Simulation summary

[r²SCAN] spinel Mg2GeO4: κL along a at 300 K (BTE, r2SCAN) = 34.29 W/(m K), κ_lat,b (300 K, BTE, r2SCAN) = 34.29 W/(m K), κL,c(300 K) from DFT (r2SCAN) + phonon BTE = 34.29 W/(m K), phonon mean free path at 50% cumulative lattice thermal conductivity at 300 K (BTE, r2SCAN) = 116.6 nm, average lattice thermal conductivity κL at 300 K without isotope scattering (Boltzmann transport equation, r2SCAN) = 35.81 W/(m K), four-phonon (4ph) share of scattering among the phonons responsible for heat transport at 300 K from the Peierls–Boltzmann equation in r2SCAN = 2.5 %